HSE06@PBE run on LiC2HO2 (P-1), (010) surface, 14.1 Å thick finished: electron affinity = 2.76 eV
r²SCAN+SOC run on Zn3Cu2Ag (P4/mmm), (110) surface, 6.0 Å thick finished: work function = 4.57 eV
DFT (PBEsol) run on ordered Si0.5Ge0.5 (Cm), (010) surface, H-passivated thin film, t = 3.9 Å finished: electron affinity = 3.02 eV
DFT (r2SCAN) run on Al3Ru5Ta2 (P-1), Al(Ta)⁰ defect, supercell of 30 atoms finished: mean outward shift of the defect site's first shell of neighbours = -0.021 Å, largest shift of a host atom = 0.040 Å
r²SCAN+SOC run on Ge3Si (Pmma), As substituting for Ge (site 1 of 3), 1 in 24 finished: substitution energy = 0.63 eV
DFT (r2SCAN) run on Al2MnMo3C2 (P3m1), (11-20) surface, 4.4 Å thick finished: density of states within about 0.2 eV of the Fermi level = 0.494 states/eV per atom, spin polarisation near the Fermi level = 1.80 %, largest spin moment on one atom = 3.480 μB
DFT (r2SCAN) run on K5LiSbAs (R3m) finished: shear modulus (Hill average) = 5.29 GPa, Young's modulus (Hill average) = 14.21 GPa, energy of mixing from K5LiSb2 and K5LiAs2 in the R-3m structure = 3.708 meV/atom, Poisson's ratio (Hill average) = 0.344
hybrid DFT (HSE06) run on AgLiC2 (P-6m2), (11-20) surface, 7.5 Å thick finished: ionization energy = 7.32 eV
PET-OMAD-S (machine-learned potential) run on BiSrAsS6 (P312) finished: shear modulus (Hill average) = 14.50 GPa, Young's modulus (Hill average) = 39.23 GPa, highest zone-centre vibration of the computed cell = 314.8 cm⁻¹, Poisson's ratio (Hill average) = 0.352, longitudinal speed of sound in a polycrystal = 3.922 km/s, transverse speed of sound in a polycrystal = 1.873 km/s
PET-MAD-S 1.6 (machine-learned potential) run on CuAu3 (Pmmm), (110) surface, 8.1 Å thick finished: surface energy = 1.18 J/m2
PET-MAD-S 1.6 (machine-learned potential) run on In2AuSc3 (P4/mmm), (101) surface, 12.7 Å thick finished: surface energy = 1.38 J/m2
DFT (r2SCAN) run on Ni4IrLa2Sb3 (P-4m2), Sn(Sb) defect (4-fold site), x_Sn = 8.33% finished: lattice constant a = 4.327 Å, lattice constant c = 10.29 Å, mean distance from the doped site to its 4 nearest neighbours = 2.587 Å, change in volume per atom = 0.049 %
PET-OMat-S (machine-learned potential) run on Nb2AlC MAX phase (P63/mmc), Au substituting for Nb, 1 in 16 finished: substitution energy = 2.65 eV
DFT (LDA) run on Pb5Mg2S5Se2 (Cm), Va(S)⁰ defect (site 3 of 5), supercell size: 42 atoms, reference: pure elements (remark: doubtful: it includes the strain energy of another functional's geometry) finished: defect formation energy = 2.36 eV
GAM run on RbMgAgTe2, (100) film, about 9 Å thick, with S for the outermost Te finished: electron affinity = 2.77 eV
DFT (PBEsol) run on CdBeSe2 (Pmn2_1) finished: bulk modulus = 61 GPa
DFT (PBEsol) run on ordered Sc0.5In0.5N (Pmc2_1), Va(N)⁰ defect (site 2 of 2), supercell size: 32 atoms, reference: pure elements finished: defect formation energy = 2.39 eV
DFT (PBEsol) run on NiHf4Ge4 (C2/m) finished: lowest optical phonon at the zone centre (negative if imaginary) = 80.29 cm⁻¹
hybrid DFT (HSE06) run on AlFe3Si2 (P4/mmm), (110) surface, 3.9 Å thick finished: net moment = 1.30 μB/atom
hybrid DFT (HSE06) run on InCu3Au2 (P-62m), (10-10) surface, 17.0 Å thick finished: calculated band gap = 0.00 eV
mBEEF run on Cr3Si4 (I4/mmm), (110) surface, 8.5 Å film (remark: doubtful: it includes the strain energy of another functional's geometry) finished: surface energy = 1.91 J/m2
PBEsol+DMFT run on NiFe2P (P1) finished: largest lasting moment of a d shell in the paramagnet = 1.910 μB, largest instantaneous moment of a d shell = 2.397 μB
rev-vdW-DF2 run on ZrY5Sb6 (C2/m), (010) surface, 12.8 Å thick finished: work function = 3.77 eV
EV93 run on CsCNSe (Pnma), (010) surface, 6.3 Å thick finished: electron affinity = 1.43 eV